Computed values

| compound | symmetry | system | method | remark | result |
|---|---|---|---|---|---|
| trigonal MgLaNi₂Ga₂ | #164 | (112̄0) slab, thickness t = 4.2 Å | r2SCAN meta-GGA | - | average nearest-neighbor distance 2.468 angstrom; film thickness measured between the outermost atomic centers 2.693 angstrom; separation of the closest pair of atoms 2.322 angstrom |
| SnZnSeTe | - | neutral vacant Zn site in a sheet, supercell size: 36 atoms | HSE06 hybrid DFT | doubtful | VBM depth below vacuum 6.20 eV |
| MgV₂O₂F₈ | - | neutral vacant F site (site 2 of 3) in a sheet, 26-atom supercell, elemental reference states | r2SCAN meta-GGA | - | defect formation enthalpy ΔHf 3.77 eV |
| Hf4Zr3Ti | Pmn21 | - | SevenNet-l3i5 (machine-learned potential) | without LO-TO splitting | highest-frequency Γ mode without LO–TO splitting 147 cm⁻¹ |
| cubic CaScZnGa | #216 | - | r2SCAN meta-GGA | - | length of lattice vector a 6.957 angstrom; density 4.343 g/cm³; average nearest-neighbor distance 3.012 angstrom; separation of the closest pair of atoms 3.012 angstrom |
| tetragonal BaVNiAs₂ | #119 | (100) slab, thickness t = 5.9 Å | r2SCAN meta-GGA | - | calculated band gap 0.00 eV |
| tetragonal ScRhGaAl₄ | #123 | - | r²SCAN+SOC | - | electronic density of states near the Fermi level (within about 0.4 eV) 0.265 states/eV per atom |
| monoclinic TiNb₂C₂ | #15 | Si substitutional on C, substituted fraction x = 1/12 | r²SCAN+SOC | doubtful: it includes the strain energy of another functional's geometry | substitutional energy 3.40 eV |